| Crystal | Space group | System | Functional | Result | measured |
|---|---|---|---|---|---|
| As<sub>2</sub>O<sub>8</sub>PbTi | P-3, #147 | in the BaTiAs<sub>2</sub>O<sub>8</sub> lattice | DFT-PBEsol | onset of the high-absorption region (α ≥ 10/μm) 3.129 eV; reflectance at 589 nm 16.76 %; real refractive index (589 nm) 2.386; imaginary part of the refractive index at 589 nm 0.000; real refractive index (193 nm) 1.664; imaginary part of the refractive index at 193 nm 1.368 | - |
| antifluorite GeMg<sub>2</sub> | Fm-3m, #225 | +2% strain along [001], no Poisson relaxation | DFT-r2SCAN | onset of the high-absorption region (α ≥ 10/μm) 2.127 eV; reflectance at 589 nm 46.68 %; real refractive index (589 nm) 5.284; imaginary part of the refractive index at 589 nm 0.387; real refractive index (193 nm) 0.568; imaginary part of the refractive index at 193 nm 2.204 | unstrained GeMg2 (Fm-3m): refractive index 3.9 (at 550 nm, approximate value) |
| Sr2HfTiO6 | P4/mmm | - | DFT-HSE06 | onset of the high-absorption region (α ≥ 10/μm) 4.744 eV; reflectance at 589 nm 12.16 %; real refractive index (589 nm) 2.071; imaginary part of the refractive index at 589 nm 0.000; real refractive index (193 nm) 1.921; imaginary part of the refractive index at 193 nm 0.647 | - |
| Ga<sub>3</sub>InPSb<sub>3</sub> | Amm2, #38 | biaxially strained by -3% in the (100) plane | DFT-HSE06 | onset of the high-absorption region (α ≥ 10/μm) 2.073 eV; reflectance at 589 nm 38.84 %; real refractive index (589 nm) 4.242; real refractive index (193 nm) 1.172; imaginary part of the refractive index at 193 nm 2.715 | - |
| AlSCl | R3m | +0.8% uniaxial strain along [11-20] | r²SCAN+D3(BJ) | onset of the high-absorption region (α ≥ 10/μm) 5.572 eV; reflectance at 589 nm 11.52 %; real refractive index (589 nm) 2.027; imaginary part of the refractive index at 589 nm 0.000; real refractive index (193 nm) 3.197; imaginary part of the refractive index at 193 nm 1.133 | - |
| Al<sub>5</sub>As<sub>5</sub>InSb | P3m1, #156 | at p = 4 GPa | DFT-HSE06 | onset of the high-absorption region (α ≥ 10/μm) 3.363 eV; reflectance at 589 nm 26.55 %; real refractive index (589 nm) 3.126; imaginary part of the refractive index at 589 nm 0.011; real refractive index (193 nm) 1.796; imaginary part of the refractive index at 193 nm 2.879 | - |
| Pb2ZrSnO6 | P4/mmm | - | DD-PBE0 | onset of the high-absorption region (α ≥ 10/μm) 4.423 eV; reflectance at 589 nm 17.12 %; real refractive index (589 nm) 2.411; imaginary part of the refractive index at 589 nm 0.000; real refractive index (193 nm) 2.611; imaginary part of the refractive index at 193 nm 1.255 | - |
| ordered Mg<sub>0.5</sub>Cd<sub>0.5</sub>Se | Amm2, #38 | - | DD-r²SCANH | onset of the high-absorption region (α ≥ 10/μm) 3.993 eV; reflectance at 589 nm 14.78 %; real refractive index (589 nm) 2.249; imaginary part of the refractive index at 589 nm 0.000; real refractive index (193 nm) 2.640; imaginary part of the refractive index at 193 nm 1.194 | - |
| AsVO4 | I41/a | - | DFT-PBEsol | onset of the high-absorption region (α ≥ 10/μm) 1.446 eV; reflectance at 589 nm 30.54 %; real refractive index (589 nm) 3.300; imaginary part of the refractive index at 589 nm 0.717; real refractive index (193 nm) 2.013; imaginary part of the refractive index at 193 nm 2.227 | - |
| As<sub>4</sub>BaCaCd<sub>4</sub> | Cmmm, #65 | - | DFT-r2SCAN | onset of the high-absorption region (α ≥ 10/μm) 1.540 eV; reflectance at 589 nm 43.62 %; real refractive index (589 nm) 4.296; imaginary part of the refractive index at 589 nm 1.559; real refractive index (193 nm) 0.963; imaginary part of the refractive index at 193 nm 2.076 | - |
| LiO<sub>2</sub>Y | P6<sub>3</sub>/mmc, #194 | - | RS-DDH | onset of the high-absorption region (α ≥ 10/μm) 6.596 eV; reflectance at 589 nm 6.836 %; real refractive index (589 nm) 1.708; imaginary part of the refractive index at 589 nm 0.000; real refractive index (193 nm) 2.104; imaginary part of the refractive index at 193 nm 0.124 | - |
| Al<sub>3</sub>As<sub>7</sub>Ga<sub>2</sub>In<sub>2</sub> | R3m, #160 | in the In<sub>2</sub>Ga<sub>2</sub>Al<sub>3</sub>P<sub>7</sub> lattice | DFT-PBEsol | onset of the high-absorption region (α ≥ 10/μm) 2.237 eV; reflectance at 589 nm 36.59 %; real refractive index (589 nm) 4.037; imaginary part of the refractive index at 589 nm 0.310; real refractive index (193 nm) 1.246; imaginary part of the refractive index at 193 nm 2.790 | - |